[Boltzmann equation in PBEsol] CaMnSiO4 in Pnma, temperature: 300 (remark: without scattering by spins): average phonon thermal conductivity at 300 K from Boltzmann transport with the PBEsol functional = 2.98 W/mK, smallest principal value of the PBEsol BTE lattice thermal conductivity tensor at 300 K = 2.51 W/mK, PBEsol-BTE phonon thermal conductivity anisotropy factor (maximum/minimum) at T = 300 K = 1.31
[Boltzmann equation in PBEsol] cubic ordered Cd0.25Zn0.75Se in P-43m, No. 215, temperature: 300: average phonon thermal conductivity at 300 K from Boltzmann transport with the PBEsol functional = 8.33 W/mK, smallest principal value of the PBEsol BTE lattice thermal conductivity tensor at 300 K = 8.33 W/mK, PBEsol-BTE phonon thermal conductivity anisotropy factor (maximum/minimum) at T = 300 K = 1.00, phonon ⟨Γ/ω⟩ at 300 K (PBEsol, BTE) = 1.59 %, coherence fraction κ_C/κ_L at 300 K (PBEsol, BTE) = 2.09 %